DFT results

WZr2TiN2 (space group Amm2) by AM05 => electronic density of states near the Fermi level (within about 0.2 eV) 0.581 states/eV per atom
CuMgBi (space group C2/m, monoclinic) by AM05 => electronic density of states near the Fermi level (within about 0.2 eV) 0.333 states/eV per atom
TiPdGe (space group P-62m, hexagonal), under uniaxial strain of +1% in the [11-20] direction by DFT-r2SCAN => electronic density of states near the Fermi level (within about 0.2 eV) 0.449 states/eV per atom, energy relative to the unstrained structure 0.602 meV per atom, σ_uniaxial (tensile > 0) 1.493 GPa
Ru2GeSi (space group Fm-3m, cubic) by SCAN+rVV10 => electronic density of states near the Fermi level (within about 0.2 eV) 0.160 states/eV per atom, ⟨vF⟩ 9.439 10⁵ m/s
LaPdGe2Si (space group I4mm, tetragonal), (100)-plane biaxial strain: +2%, cell clamped out of plane by DFT-PBEsol => electronic density of states near the Fermi level (within about 0.2 eV) 0.261 states/eV per atom, mean biaxial stress (tension positive) 4.107 GPa
YCu2Al3 (space group P6/mmm) by r2SCAN-L => electronic density of states near the Fermi level (within about 0.2 eV) 0.246 states/eV per atom
Ba2CoGa (space group R3m), +1% uniaxial strain along [11-20], other dimensions held by r2SCAN+rVV10 => electronic density of states near the Fermi level (within about 0.2 eV) 1.186 states/eV per atom, energy relative to the unstrained structure 0.364 meV per atom, σ_uniaxial (tensile > 0) 0.311 GPa
ZrTiSnTe6 (space group P3m1, trigonal) by rVV10 => electronic density of states near the Fermi level (within about 0.2 eV) 0.517 states/eV per atom, Hill shear modulus 12.28 GPa, Hill-averaged Young's modulus 32.50 GPa, second-order elastic constant C11 65.45 GPa, second-order elastic constant C12 22.26 GPa, second-order elastic constant C13 18.30 GPa
NbVB2 (space group Pmc21, orthorhombic) by DFT (LDA) => electronic density of states near the Fermi level (within about 0.2 eV) 0.261 states/eV per atom
SrAg2Ga (space group R-3m), +1.6% uniaxial strain along [1-100], other dimensions held by DFT-r2SCAN => electronic density of states near the Fermi level (within about 0.2 eV) 0.471 states/eV per atom, ⟨vF⟩ 7.020 10⁵ m/s, σ_uniaxial (tensile > 0) 1.580 GPa
Ti2SSeTe2 (space group P3m1, trigonal), -1.2% equibiaxial strain in (0001) by OFR2 => electronic density of states near the Fermi level (within about 0.2 eV) 0.427 states/eV per atom
Pb2HgSnSe4 (space group P2/m) by mBEEF => electronic density of states near the Fermi level (within about 0.2 eV) 0.128 states/eV per atom
NiTeSe (space group P3m1, trigonal), cell parameters taken from PdTeSe by DFT-HSE06 => electronic density of states near the Fermi level (within about 0.2 eV) 0.372 states/eV per atom, ⟨vF⟩ 5.263 10⁵ m/s
LaRhAsO (space group P4/nmm) by vdW-DF-C09 => electronic density of states near the Fermi level (within about 0.2 eV) 0.570 states/eV per atom
SnGe5Pb2 (space group R3m, rhombohedral) by DFT-PBEsol => electronic density of states near the Fermi level (within about 0.2 eV) 0.299 states/eV per atom, second-order elastic constant C11 43.10 GPa, second-order elastic constant C12 27.58 GPa, second-order elastic constant C13 13.14 GPa, second-order elastic constant C33 57.56 GPa, second-order elastic constant C44 -13.22 GPa
TaTiCrRu (space group P4mm) by DFT-PBEsol => electronic density of states near the Fermi level (within about 0.2 eV) 0.749 states/eV per atom, ⟨vF⟩ 3.681 10⁵ m/s, spin polarization around the Fermi energy 3.87 %, Hill shear modulus 94.54 GPa, Hill-averaged Young's modulus 249.3 GPa, second-order elastic constant C11 394.8 GPa
CaPdAlSi2 (space group I-4m2, tetragonal) by DFT-PBEsol => electronic density of states near the Fermi level (within about 0.2 eV) 0.219 states/eV per atom
La2AgIn3 (space group P3m1, trigonal) by SCAN+rVV10 => electronic density of states near the Fermi level (within about 0.2 eV) 0.153 states/eV per atom
CaMgZn (space group I4mm, tetragonal), cell parameters taken from CaMgCu by DFT-HSE06 => electronic density of states near the Fermi level (within about 0.2 eV) 0.471 states/eV per atom, ⟨vF⟩ 7.382 10⁵ m/s
CaZnGa6 (space group P4/mmm) by r2SCAN+D3(BJ) => electronic density of states near the Fermi level (within about 0.2 eV) 0.302 states/eV per atom
Hf2InN (space group R-3m, rhombohedral) by SOGGA => electronic density of states near the Fermi level (within about 0.2 eV) 0.355 states/eV per atom, ⟨vF⟩ 4.760 10⁵ m/s
TaMoNiPt (space group Pmmm, orthorhombic) by DFT (LDA) => electronic density of states near the Fermi level (within about 0.2 eV) 0.737 states/eV per atom, ⟨vF⟩ 3.890 10⁵ m/s
L21 InLaAg2 by DFT-r2SCAN => electronic density of states near the Fermi level (within about 0.2 eV) 0.372 states/eV per atom, ⟨vF⟩ 6.569 10⁵ m/s
MgHf2C (space group R3m, rhombohedral) by WC => electronic density of states near the Fermi level (within about 0.2 eV) 0.621 states/eV per atom, ⟨vF⟩ 3.229 10⁵ m/s
Mo6RhAg (space group Pm-3, cubic) by BEEF-vdW => electronic density of states near the Fermi level (within about 0.2 eV) 1.219 states/eV per atom
BaSrMg4In2Ga2 (space group Amm2, orthorhombic) by DFT-HSE06 => electronic density of states near the Fermi level (within about 0.2 eV) 0.446 states/eV per atom
TaNb3Mo4 (space group Pmmm) by rSCAN => electronic density of states near the Fermi level (within about 0.2 eV) 0.586 states/eV per atom
Pb4PBiO (space group I4mm, tetragonal) by optB86b-vdW => electronic density of states near the Fermi level (within about 0.2 eV) 0.198 states/eV per atom
Pd2HgCu3 (space group P4/mmm) by r2SCAN+SOC => electronic density of states near the Fermi level (within about 0.2 eV) 0.277 states/eV per atom
Zn3PtGa4 (space group P4/mmm) by r2SCAN+SOC => electronic density of states near the Fermi level (within about 0.2 eV) 0.344 states/eV per atom
Fe5Ir (space group C2/m, monoclinic) by DFT-PBEsol => electronic density of states near the Fermi level (within about 0.2 eV) 0.878 states/eV per atom, spin polarization around the Fermi energy 12.31 %, Hill shear modulus 101.5 GPa, Hill-averaged Young's modulus 262.4 GPa, maximum local spin moment 2.533 μB, polycrystalline Poisson's ratio ν (Hill average) 0.292
MoSi2-type Ti2Pd (space group I4/mmm, tetragonal), under uniaxial strain of -2.25% in the [100] direction by r2SCAN+SOC => electronic density of states near the Fermi level (within about 0.2 eV) 0.622 states/eV per atom, ⟨vF⟩ 4.215 10⁵ m/s, energy relative to the unstrained structure 4.153 meV per atom, σ_uniaxial (tensile > 0) -3.465 GPa